Computed values

LaScNi2Sn2 [#164], under 2 GPa pressure | HISS | near-Fermi-level density of states (DOS, window half-width ≈ 0.2 eV) 0.288 states/eV per atom
ordered AlP0.5As0.5 [#122] | PBEsol (remark: without LO-TO splitting) | highest optical phonon frequency at Γ 424 1/cm
ordered Ge2.5Sn1.5C3 [#8] | PET-MAD-S 1.6 (machine-learned potential) | heat of formation 0.73 eV/atom
copper aluminum ditelluride [#122] | r2SCAN | heat of formation -0.43 eV/atom